When the band of the antisymmetric deformation of CH3 bonded to Al (4 modes per cell) at the reacting site after the step Hf-O-H* + AlMe3 → Hf-O-AlMe2* + CH4 (earlier: HfCl4 binds at O-H and loses Cl as HCl, then H2O replaces the grafted group's Cl with OH, releasing HCl (three times)) on α-cristobalite SiO2(101) with a single-silanol density of 4.9 nm⁻² (computational cell 1.6 nm² in area) is calculated with DFT-PBEsol (remark: such values missed their lab check in r2SCAN+rVV10; the product may have lower forms), the harmonic wavenumber (intensity-weighted mean) is 1380 cm-1.